Simulation summary

Ti2HfSrBa2O9 in Cmmm, orthorhombic was studied in PBEsol, where its formation energy equals -3.33 eV/atom.

NiO in Fm-3m, cubic was studied in PBEsol (remark: not the ground state), where its density of states within about 0.4 eV of the Fermi level equals 0.939 states/eV per atom and its spin polarisation near the Fermi level equals -13.31 %.

Within r²SCAN+D3(BJ), a two-dimensional (2D) nanosheet of ReMoNbS6 in Cm, monoclinic (1 ML) (remark: doubtful) is found to have a mean electron effective mass of 0.77 m_e.

ordered W0.5Mo0.5SSe in Cm, monoclinic was studied in SCAN, where its hole mass (harmonic mean over directions) equals 0.794 m_e.